Simulation summary

| crystal | functional | remark | ε(0) |
|---|---|---|---|
| 59.2HfO$_{2}$–23.9Al$_{2}$O$_{3}$–16.9Ta$_{2}$O$_{5}$ glass (mol%) | r2SCAN | a learned potential made the glass | 15.489 |
| 39.2ZnO–17In$_{2}$O$_{3}$–30.1SnO$_{2}$–13.7Ga$_{2}$O$_{3}$ glass (mol%) | r2SCAN | a learned potential made the glass | 13.821 |